1. hexafluoroacetylacetone (enol) adsorbed on bare amorphous InGaZnO4, coverage 0.86 per nm², reacted: split into C5HO2F6 (on In and Zn) and H (on O), 1 O-H bond opened: rev-vdW-DF2//r2SCAN+rVV10 (remark: not checked against measurements; one small patch, and a learned potential made the glass; other products may be lower) reactive adsorption energy from the gas (negative if exothermic) -2.02 eV
2. SF6 on the 2×1 reconstructed Si(100) surface terminated by one H per dimer atom, coverage 0.85 per nm², reacted: split into SF4 (unbound) and 2 × F (on Si), 2 S-F bonds opened: ωB97M-V//r2SCAN+rVV10 (remark: not checked against measurements; other products may be lower) reactive adsorption energy from the gas (negative if exothermic) -3.96 eV
3. HBr over fluorinated m-HfO2(001) (7.6 F_br per nm²), coverage 0.95 per nm², reacted: split into Br (on Hf) and H (on O), 1 Br-H bond opened: RPBE-D3//r2SCAN+rVV10 (remark: not checked against measurements; one of several forms of this termination; the surface is metastable, as it has a lower form; other products may be lower) reactive adsorption energy from the gas (negative if exothermic) -1.06 eV
4. EtNH2 adsorbed on hydroxylated anatase TiO2(001), with 4.7 terminal OH per nm², coverage 0.78 per nm², reacted: C2H8N (with H from the surface, unbound): r2SCAN+rVV10 (remark: not checked against measurements; the real surface's reconstruction is left out; other products may be lower) reactive adsorption energy from the gas (negative if exothermic) -1.29 eV
5. HCOOH on am-Al2O3 with a surface OH concentration of 7.2×10¹⁴ cm⁻², coverage 0.90 per nm², reacted: split into CHO2 (on Al) and H (on O), 1 O-H bond opened: HSE06-D3//r2SCAN+rVV10 (remark: not checked against measurements; one small patch, and a learned potential made the glass; the surface is metastable, as it has a lower form; other products may be lower) reactive adsorption energy from the gas (negative if exothermic) -1.35 eV
6. Hf(MeCp)2Me(OMe) adsorbed on Ru(0001), with a quarter layer of O in hcp hollows (2×2), coverage 0.57 per nm², reacted: split into HfC13H17O (on O) and CH3 (on Ru), 1 Hf-C bond opened: r2SCAN+rVV10 (remark: not checked against measurements; other products may be lower) reactive adsorption energy from the gas (negative if exothermic) -2.83 eV
7. MeCHO adsorbed on amorphous SiO2 with 2.1 OSiMe3 and 2.1 OH per nm², coverage 0.69 per nm², reacted: C3H7O (with CH3 from the surface, on Si): rev-vdW-DF2//r2SCAN+rVV10 (remark: not checked against measurements; one small patch, and a learned potential made the glass; the surface is metastable, as it has a lower form; other products may be lower) reactive adsorption energy from the gas (negative if exothermic) -1.71 eV
8. MoO2Cl2 on clean Si0.5Ge0.5(100)-p(2×2) with buckled dimers, coverage 0.82 per nm², reacted: split into MoO2Cl (on Ge and Si) and Cl (on Si), 1 Mo-Cl bond opened: HSE06-D3//r2SCAN+rVV10 (remark: the same calculation in r2SCAN+rVV10 missed its lab check; one random arrangement of the alloy; other products may be lower) reactive adsorption energy from the gas (negative if exothermic) -3.28 eV
9. HCl on the clean Ti-terminated TiN(111) surface, coverage 1.08 per nm², reacted: split into Cl (on Ti) and H (on Ti), 1 Cl-H bond opened: RPBE (remark: the same calculation in r2SCAN+rVV10 missed its lab check; the slab's magnetism is unchecked; other products may be lower) reactive adsorption energy from the gas (negative if exothermic) -3.69 eV
10. Cl2 adsorbed on bare β-Ga2O3(010), coverage 0.73 per nm², reacted: split into Cl (on O) and Cl (on Ga), 1 Cl-Cl bond opened: HSE06-D3//r2SCAN+rVV10 (remark: not checked against measurements; the surface is metastable, as it has a lower form; other products may be lower) reactive adsorption energy from the gas (negative if exothermic) -1.94 eV
11. Hf(NMe2)4 adsorbed on bare θ-TaN(0001), ending in Ta, coverage 1.12 per nm², reacted: split into HfC8H22N4 (on Ta) and 2 × H (on Ta), 3 C-H bonds opened and 1 Hf-H bond formed: rev-vdW-DF2 (remark: the same calculation in r2SCAN+rVV10 missed its lab check; the surface is metastable, as it has a lower form; other products may be lower) reactive adsorption energy from the gas (negative if exothermic) -8.14 eV
12. HfCp(NMe2)3 adsorbed on bare bixbyite In2O3(111), coverage 0.56 per nm², reacted: split into HfC11H22N3 (on O) and H (on O), 1 C-H bond opened: rev-vdW-DF2//r2SCAN+rVV10 (remark: not checked against measurements; electrons probably enter the slab's conduction band, so it's sensitive to the cell and method; other products may be lower) reactive adsorption energy from the gas (negative if exothermic) -2.00 eV
13. AlMe2Cl adsorbed on bare Ti(0001), coverage 0.84 per nm², reacted: split into AlCH3 (on Ti), CH3 (on Ti) and Cl (on Ti), 1 Al-C and 1 Al-Cl bonds opened: rev-vdW-DF2 (remark: the same calculation in r2SCAN+rVV10 missed its lab check; the program warned about an electronic state; counts from the monomer, though the vapour can be largely dimers; other products may be lower) reactive adsorption energy from the gas (negative if exothermic) -4.21 eV